Computed values

| Compound | Space group | System | Functional | Remark | Result |
|---|---|---|---|---|---|
| AgInCl4 | C2/m | +1.5% biaxial strain in the (100) plane, other dimensions held | PBE+D3(BJ) | - | E(ε) − E(0) 1.825 meV/atom; average in-plane stress (tensile positive) 0.917 GPa |
| purple plague (AuAl2) | Fm-3m | +1.6% uniaxial strain along [001], other dimensions held | PET-OMat-S (machine-learned potential) | - | E(ε) − E(0) 0.719 meV/atom; uniaxial stress (+ tensile, − compressive) 0.752 GPa |
| Sr2ScTaO6 | C2/c | (001) plane strained biaxially by +0.5% | DFT (PBEsol) | - | E(ε) − E(0) 0.537 meV/atom; average in-plane stress (tensile positive) 1.407 GPa |
| t-ZrO2 | - | (001) plane strained biaxially by -3% | rigid-ion Morse (force field) | doubtful | E(ε) − E(0) 49.51 meV/atom; average in-plane stress (tensile positive) -25.26 GPa |